clean Si(001)-2×1 with rebonded SB steps, reaction SiH3Cl(g) → SiH2Cl* + H* (dissociative adsorption) at two neighbouring rebonded atoms at a step's foot (bare Si and bare Si), 4.73 nm² cell
functional: r²SCAN+rVV10
remark: not checked against measurements; a structure isn't fully relaxed; the steps were kept buckled, though a level form with spins is lower in some methods
reaction energy (from the separated reactants to the product): -2.49 eV

fcc Ir(111) / 4 atomic planes of CsCl-type NiAl(110) / fcc Ir(111) junction, listed from the bottom up, matched at 13:7:13 surface cells, strained by up to 1.8%, close-packed rows parallel, the two leads twinned
functional: DFT-r2SCAN
remark: this method missed its lab check; an idealized interface
work of adhesion (between the NiAl and the upper Ir): 4.32 J/m²

bare (100) face of W, one impact of a neutral 25 eV He atom, target at 0 K, bombarded at normal incidence, line of incidence 1.19 Å from W in the surface plane and 1.11 Å from W 1.5 Å beneath it, depth zero at the highest host atom, negative on the vacuum side
functional: r²SCAN molecular dynamics
remark: one trajectory, not a mean
distance from the projectile to its nearest atom (at 12.4 fs): 1.22 Å
distance from the projectile to its nearest atom (at 13.8 fs): 1.05 Å
distance from the projectile to its nearest atom (at 20.1 fs): 1.36 Å
distance from the projectile to its nearest atom (at 26.4 fs): 1.88 Å
distance from the projectile to its nearest atom (at 30.4 fs): 2.42 Å
distance from the projectile to its nearest atom (at 36.2 fs): 3.81 Å

NiSi in Pnma, N trapped at a vacancy of Si, N next to 2 Si and 2 Ni, one Ni atom moved from its own site to a site of Si, including the vacancy's formation, N taken from NH3 with release of H2, removed Si referred to the pure element
functional: RPBE on rescaled r²SCAN geometries
remark: not checked against measurements
solution energy (without zero-point energy): 3.94 eV
solution energy (with zero-point energy from r2SCAN): 3.55 eV

GaN in the flat-layer P6_3/mmc-type hexagonal structure (planarity imposed), with Zn on 16.7% and Nb on 8.33% of cation sites, σ = 0, single SQS configuration, Ga₃₆Zn₈Nb₄N₄₈
functional: HSE06 on r²SCAN+rVV10 geometries
remark: this method missed its lab check
calculated band gap (counting any defect levels): 1.9 eV

one added water molecule (whole or as two hydroxyls) in amorphous In-Zn oxide (In:Zn = 1:3), mean over sites beside voids, Fermi level at the conduction band minimum, against water vapour
functional: HSE06 (relaxed in HSE06)
remark: a learned potential made the glass; not checked against measurements, and a related check on crystals missed; without dispersion
formation energy (charge 0, as two hydroxyls): -0.76 eV

Ru(0001), with a full layer of H in fcc hollows, O atom (in C3H2CoNO4; bonded to N, and to 2 Ru of the surface) of reacted Co(CO)3(NO) (turned into C3HCoNO4 (with H from the slab, on H and Ru)), coverage 0.99 per nm²
functional: r²SCAN+rVV10
remark: other products may be lower
bond length O-N: 1.41 Å
shortest bond length O-Ru (to the surface): 2.15 Å
longest bond length O-Ru (to the surface): 2.21 Å
height above the adsorbate-free surface's top heavy atom: 1.8 Å

unsupported 6-cation-layer (001) slab cleaved from ferroelectric o-HfO₂ (Pca21), polar axis c, with 1 × (3 O replaced by 2 N) on each face per 26 Å² cell, faces named by its polarization as cut
functional: r²SCAN+rVV10
remark: not checked against measurements; the film left that phase as it relaxed, and what it became depends on the search
mean cation Bader charge in cation layer 1 (counted from the polarization's positive face): 2.46 e
mean cation Bader charge in cation layer 2 (counted from the polarization's positive face): 2.56 e
mean cation Bader charge in cation layer 3 (counted from the polarization's positive face): 2.66 e
mean cation Bader charge in cation layer 4 (counted from the polarization's positive face): 2.65 e
mean cation Bader charge in cation layer 5 (counted from the polarization's positive face): 2.53 e
mean cation Bader charge in cation layer 6 (counted from the polarization's positive face): 2.43 e

amorphous phase of In-Ga-Zn-O with 1:3:2 cation stoichiometry, O atom (bonded to 3 Ga; 2.71 Å from the defect) at an O vacancy holding two H (charge +2; as one H on metal and a hydroxyl; the missing O was bonded to 2 Ga and 1 Zn; nearest metals Ga at 1.9 Å, Ga at 2.0 Å, Zn at 2.9 Å, Ga at 3.3 Å and Ga at 3.3 Å)
functional: DFT-r2SCAN
remark: such values missed their lab check; a learned potential made the glass
quadrupole coupling C_Q of ¹⁷O: 6.18 MHz
field-gradient asymmetry η: 0.21

InGaZnO₄ (amorphous, low density, 5.24 g/cm³), In atom (bonded to 4 O and 1 H; to 6 O without the defect; 2.21 Å from the defect) at an O vacancy holding two H (charge +2; as one H on metal and a hydroxyl; the missing O was bonded to 2 In and 2 Zn; nearest metals Zn at 1.9 Å, Zn at 2.0 Å, In at 2.3 Å, In at 2.7 Å and Ga at 3.5 Å)
functional: DFT-r2SCAN
remark: not checked against measurements; a learned potential made the glass; without the cell's charged background, about 0.2 eV higher per unit of positive charge; with the core hole its sign may differ
initial-state In 1s binding-energy shift (relative to its element's mean in the defect-free film): 0.42 eV
initial-state In 1s binding-energy shift (relative to the same atom without the defect): 0.31 eV

cubic calcium fluoride in Fm3̄m, no. 225, oxygen–vacancy complex (O_F–V_F), C2v-symmetric defect, net charge 0
functional: PBEsol at r²SCAN's lattice
mean distance from O to 4 Ca neighbours (for the defect's O): 2.235 Å

V_O–2H complex near the a-SiO₂/a-InGaZnO₄ interface in model 2, depth in a-SiO₂ = 0.4 Å, relative to interface 1
functional: DFT-HSE06
remark: one site in one model; shallow levels aren't counted; the passivant doesn't stay bonded at the defect; includes a wider rearrangement of the stack; its depth differs with its charge
stable charge with the Fermi level at the VBM of amorphous InGaZnO4: 4 e
stable charge with the Fermi level at the CBM of amorphous InGaZnO4: 2 e